Calculated properties

surface step Al(C2H5)2* + RuCl4* → Al(C2H5)2Cl* + RuCl3* on the Al/Ru-terminated (110) face of RuAl / r²SCAN+rVV10//rev-vdW-DF2 (remark: the same calculation in rev-vdW-DF2 missed its lab check; the slab's lower magnetic state isn't used) / ETS − EIS, with the reactants adsorbed separately as the initial state 0.46 eV
elementary step MoF5(ads) + Si(ads) → MoF4(ads) + SiF(ads) on Si-terminated tetragonal MoSi2(112) at a precoverage of 16.9 Si nm⁻², surface cell area 1.24 nm² / r²SCAN+rVV10//rev-vdW-DF2 (remark: the same calculation in rev-vdW-DF2 missed its lab check on clean surfaces' barriers; the surface itself rearranges; the layer rearranges into a lower form than its reference; an adsorbed state may be short-lived; a ligand has nearly left the adsorbed molecule; the layer has a lower arrangement that the search missed) / ETS − EIS, with the reactants adsorbed separately as the initial state 0.45 eV
the reaction Mo(NH2)Br4* + H* → Mo(NH2)Br3* + HBr* on Mo/N-terminated β-Mo2N(001) / r²SCAN+rVV10//rev-vdW-DF2 (remark: the same calculation in rev-vdW-DF2 missed its lab check; may include the slab's own magnetism; the path's real top is probably higher; only an estimate, as no saddle converged) / ETS − EIS, with the reactants adsorbed separately as the initial state 2.64 eV
reaction Zr(CH3O)(MeCp)2(CH3)* + H* → Zr(MeCp)2(CH3)* + CH3OH* on Al-terminated D023-ZrAl3(110) / RPBE//rev-vdW-DF2 (remark: the saddle is only one stage's, and another may be higher; the barrier may be too low, as DFT didn't follow the whole path; DFT didn't follow the whole path) / ETS − EIS, with the reactants adsorbed separately as the initial state 1.76 eV
CH2C* + O* → CHC* + OH* on Rh(100) / rev-vdW-DF2 (remark: this method missed its lab check) / ETS − EIS, with the reactants adsorbed separately as the initial state 0.88 eV
reaction Ir(MeCp)(chd)* + O* → Ir(chd)* + cyclo[C(CH3)(O)CHCHCHCH]* on Ir(111) precovered with 5.0 O per nm², 1.61 nm² cell, chd: 1,3-cyclohexadiene / RPBE//rev-vdW-DF2 (remark: the path may rise further; only an estimate, as no saddle converged) / ETS − EIS, with the reactants adsorbed separately as the initial state 2.11 eV
the reaction TiF4* + H* → TiF3* + HF* on Si/Ti-terminated Ti5Si3(0001) / RPBE//rev-vdW-DF2 (remark: the program warned about an electronic state) / ETS − EIS, with the reactants adsorbed separately as the initial state 2.70 eV
reaction HfCp2Cl2* + SiCl3* → HfCp2Cl* + SiCl4* on Si-terminated HfSi(210) (axes b < c < a) / r²SCAN+rVV10//rev-vdW-DF2 (remark: the same calculation in rev-vdW-DF2 missed its lab check; only an estimate, as no saddle converged; further bonds break past the saddle; the top lies below the separated reactants or products) / ETS − EIS, with the reactants adsorbed separately as the initial state 1.57 eV